formula & space group & theory & result & lab value \\
\hline
Zr$_{4}$N$_{5}$H & I4 & r2SCAN & ρ$_{calc}$ 6.11 g/cm³; decomposition energy ΔE$_{d}$ (compound minus competing phases) 19 meV per atom; cohesive energy (E$_{coh}$) 6.56 eV/atom; D(E$_{F}$) 0.18 per eV per atom & - \\
delafossite PdCoO$_{2}$ & - & r2SCAN+U & ρ$_{calc}$ 7.99 g/cm³; decomposition energy ΔE$_{d}$ (compound minus competing phases) -16 meV per atom; D(E$_{F}$) 0.12 per eV per atom & - \\
Al$_{2}$Ir$_{2}$Sc$_{3}$Ho$_{5}$ & F-43m & r2SCAN & ρ$_{calc}$ 8.19 g/cm³; decomposition energy ΔE$_{d}$ (compound minus competing phases) 39 meV per atom; D(E$_{F}$) 0.50 per eV per atom & - \\
ZnMg$_{4}$S$_{5}$ & I4/m & r2SCAN+rVV10 & ρ$_{calc}$ 3.12 g/cm³; decomposition energy ΔE$_{d}$ (compound minus competing phases) 64 meV per atom; cohesive energy (E$_{coh}$) 3.92 eV/atom & - \\
Ta3Se7 & Pmmn & r2SCAN+rVV10 & ρ$_{calc}$ 8.17 g/cm³; decomposition energy ΔE$_{d}$ (compound minus competing phases) 43 meV per atom; cohesive energy (E$_{coh}$) 5.22 eV/atom; D(E$_{F}$) 0.29 per eV per atom & - \\
ScGe & Cmcm & PBEsol & ρ$_{calc}$ 5.26 g/cm³; D(E$_{F}$) 0.50 per eV per atom & - \\
BeSiP$_{2}$ & Pna2$_{1}$ & r2SCAN & ρ$_{calc}$ 2.46 g/cm³; decomposition energy ΔE$_{d}$ (compound minus competing phases) 12 meV per atom; cohesive energy (E$_{coh}$) 4.25 eV/atom & - \\
ZnRh$_{2}$Co & P4/mmm & r2SCAN & ρ$_{calc}$ 10.38 g/cm³; decomposition energy ΔE$_{d}$ (compound minus competing phases) 15 meV per atom & - \\
Rb2MgAlGe2 & P-4m2 & PBEsol & ρ$_{calc}$ 3.58 g/cm³; decomposition energy ΔE$_{d}$ (compound minus competing phases) 39 meV per atom; D(E$_{F}$) 0.44 per eV per atom & - \\
Mo$_{2}$Nb$_{4}$C$_{5}$ & C2/m & r2SCAN & ρ$_{calc}$ 7.93 g/cm³; decomposition energy ΔE$_{d}$ (compound minus competing phases) 81 meV per atom; cohesive energy (E$_{coh}$) 7.26 eV/atom; D(E$_{F}$) 0.43 per eV per atom & - \\
Pt$_{2}$B & R3m & r2SCAN & ρ$_{calc}$ 17.38 g/cm³; decomposition energy ΔE$_{d}$ (compound minus competing phases) 77 meV per atom; cohesive energy (E$_{coh}$) 6.06 eV/atom; D(E$_{F}$) 0.55 per eV per atom & - \\
Ga$_{2}$CuSr$_{2}$LiTe$_{2}$O$_{12}$ & P-1 & r2SCAN+U & ρ$_{calc}$ 5.27 g/cm³ & - \\
CdPbCaF$_{6}$ & P-3m1 & r2SCAN+rVV10 & ρ$_{calc}$ 6.09 g/cm³; decomposition energy ΔE$_{d}$ (compound minus competing phases) 26 meV per atom; cohesive energy (E$_{coh}$) 4.44 eV/atom & - \\
Fe$_{2}$Ac$_{3}$Sb$_{6}$ & P2/c & r2SCAN & ρ$_{calc}$ 7.77 g/cm³; decomposition energy ΔE$_{d}$ (compound minus competing phases) 53 meV per atom; cohesive energy (E$_{coh}$) 3.97 eV/atom; D(E$_{F}$) 0.25 per eV per atom & - \\
Be$_{3}$B$_{7}$N$_{7}$Te$_{3}$ & P-3 & r2SCAN & ρ$_{calc}$ 3.52 g/cm³; decomposition energy ΔE$_{d}$ (compound minus competing phases) 38 meV per atom; cohesive energy (E$_{coh}$) 5.82 eV/atom & - \\
Zr$_{2}$N$_{2}$Te & C2/c & r2SCAN & ρ$_{calc}$ 5.76 g/cm³; decomposition energy ΔE$_{d}$ (compound minus competing phases) 15 meV per atom; cohesive energy (E$_{coh}$) 6.28 eV/atom & - \\
changchengite (IrBiS) & - & r2SCAN & ρ$_{calc}$ 12.15 g/cm³; decomposition energy ΔE$_{d}$ (compound minus competing phases) -29 meV per atom; cohesive energy (E$_{coh}$) 4.44 eV/atom & density = 12.41 g/cm³ (pyrite type, 298 K, ordered, X-ray density) \\
Rh$_{4}$FeMn$_{2}$Sb & P4/mmm & r2SCAN & ρ$_{calc}$ 9.97 g/cm³; decomposition energy ΔE$_{d}$ (compound minus competing phases) 38 meV per atom; cohesive energy (E$_{coh}$) 4.85 eV/atom; D(E$_{F}$) 0.41 per eV per atom & - \\
AlBeNaTe$_{3}$ & Cc & r2SCAN+rVV10 & ρ$_{calc}$ 4.15 g/cm³; decomposition energy ΔE$_{d}$ (compound minus competing phases) 56 meV per atom; cohesive energy (E$_{coh}$) 3.35 eV/atom & - \\
BeSiN2 & Pbam & r2SCAN & ρ$_{calc}$ 3.22 g/cm³; decomposition energy ΔE$_{d}$ (compound minus competing phases) 11 meV per atom; cohesive energy (E$_{coh}$) 5.90 eV/atom & BeSiN2 (wurtzite, P63mc): density = 3.24 g/cm³ (X-ray density) \\
Na$_{3}$K$_{3}$Ge$_{4}$O & P6$_{3}$mc & r2SCAN & ρ$_{calc}$ 2.42 g/cm³; decomposition energy ΔE$_{d}$ (compound minus competing phases) 103 meV per atom; cohesive energy (E$_{coh}$) 2.67 eV/atom & - \\
K6LiAl3Ge2O12 & P1 & r2SCAN & ρ$_{calc}$ 3.12 g/cm³; decomposition energy ΔE$_{d}$ (compound minus competing phases) 24 meV per atom; cohesive energy (E$_{coh}$) 4.84 eV/atom & - \\
KBa$_{23}$Co$_{7}$O$_{40}$N & C2 & r2SCAN+U & ρ$_{calc}$ 5.76 g/cm³; decomposition energy ΔE$_{d}$ (compound minus competing phases) 15 meV per atom & - \\
Co$_{9}$Ge$_{4}$B$_{2}$ & I-42m & r2SCAN & ρ$_{calc}$ 8.73 g/cm³; decomposition energy ΔE$_{d}$ (compound minus competing phases) 25 meV per atom; cohesive energy (E$_{coh}$) 4.80 eV/atom; D(E$_{F}$) 0.40 per eV per atom & - \\
Nb$_{4}$Li$_{2}$O$_{11}$ & C2/c & r2SCAN & ρ$_{calc}$ 4.54 g/cm³; decomposition energy ΔE$_{d}$ (compound minus competing phases) 47 meV per atom; cohesive energy (E$_{coh}$) 6.33 eV/atom & - \\
AlInAg$_{2}$Te$_{4}$ & I-4 & r2SCAN+rVV10 & ρ$_{calc}$ 5.66 g/cm³; decomposition energy ΔE$_{d}$ (compound minus competing phases) 0 meV per atom; cohesive energy (E$_{coh}$) 3.20 eV/atom & - \\
Sc$_{2}$CsO$_{2}$N & P-3m1 & r2SCAN+rVV10 & ρ$_{calc}$ 5.21 g/cm³; decomposition energy ΔE$_{d}$ (compound minus competing phases) 69 meV per atom; cohesive energy (E$_{coh}$) 5.94 eV/atom & - \\
MgYSi$_{2}$Te$_{6}$ & R3 & r2SCAN+rVV10 & ρ$_{calc}$ 5.02 g/cm³; cohesive energy (E$_{coh}$) 3.70 eV/atom; D(E$_{F}$) 0.864 per eV per atom & - \\
ZrOSe & R-3m & r2SCAN+rVV10 & ρ$_{calc}$ 5.73 g/cm³; decomposition energy ΔE$_{d}$ (compound minus competing phases) 55 meV per atom; cohesive energy (E$_{coh}$) 6.47 eV/atom & - \\
TaRb$_{3}$O$_{4}$ & P2$_{1}$3 & r2SCAN & ρ$_{calc}$ 4.75 g/cm³; decomposition energy ΔE$_{d}$ (compound minus competing phases) 16 meV per atom; cohesive energy (E$_{coh}$) 5.10 eV/atom & - \\
Ag$_{18}$Ba$_{3}$Cs$_{2}$ & R-3m & r2SCAN+rVV10 & ρ$_{calc}$ 7.48 g/cm³; decomposition energy ΔE$_{d}$ (compound minus competing phases) 39 meV per atom; cohesive energy (E$_{coh}$) 2.91 eV/atom; D(E$_{F}$) 0.40 per eV per atom & - \\
Lu2Nb3N & P4/nmm & r2SCAN & ρ$_{calc}$ 9.89 g/cm³; decomposition energy ΔE$_{d}$ (compound minus competing phases) 72 meV per atom; cohesive energy (E$_{coh}$) 6.08 eV/atom; D(E$_{F}$) 0.99 per eV per atom & - \\